Computed values

| Crystal | System | Functional | Remark | Polar angle of the tail axis measured from the substrate normal [deg] |
|---|---|---|---|---|
| pristine Co(0001) | ordered monolayer of the carboxylic acid C7H5F9O2 (R-COOH → RCOO* + ½ H2, R = 1H,1H,2H,2H-perfluorohexyl), grafting density 3.17 molecules/nm², 1 per simulation cell | rev-vdW-DF2 | this kind of calculation missed its lab check; such tilts were far too large | 50 |